When Mg2Al2S3Te2 [P-3m1] is calculated with DFT-LDA, the volume per atom is 23.3 Å3/atom. When CoTi7 [Im-3m, no. 229] is calculated with HSE06 hybrid DFT, the heat of formation is 0.21 eV per atom. We ran DFT (PBEsol) on HfAl2BaO6 [I-42m, no. 121] and found that its hole effective mass (harmonic mean over directions) is 0.976 mₑ. We ran DFT-LDA on Cd3PtGa3Ge2 [P-62m] (remark: doubtful) and found that its electronic density of states near the Fermi level (within about 0.2 eV) is 0.443 states/eV per atom.